{"formula": "rhombohedral Ge6PbSe8", "sg": "#148", "xc": "hybrid DFT (HSE06)", "calculated band gap [eV]": 0.00}